First-principles data

InRb2Ge4As7(401) slab [Cm] | r2SCAN+rVV10 | surface energy: 0.46 J/m²